Simulation summary

Compound	Space group	Method	Result
Ca4 O5 S3 Sn2	Pm	HSE06	mean O NN distance 2.114 Å; mean S NN distance 2.532 Å
Ba4 Mo2 O3 S5	C2/m	r²SCAN	mean O NN distance 2.055 Å; mean S NN distance 2.532 Å
SrSO2	Aea2	r²SCAN	mean O NN distance 1.604 Å
Cs4 Ir1 O4	C2/m	GGA-PBEsol	mean O NN distance 1.914 Å
Li3 O1 P1 S3	Cm	GGA-PBEsol	mean O NN distance 1.576 Å; mean S NN distance 2.043 Å